Q: What does derived from a calculation of effective masses (r²SCAN on HSE06+D3's structure, without spin-orbit coupling) give for CuIn3S5 in No. 21?
A: The mean electron mass within the layers in r2SCAN is 0.20 mₑ.

Q: What does r²SCAN give for CuGaI4 in No. 50?
A: The mean electron mass within the layers in r2SCAN is 0.35 mₑ.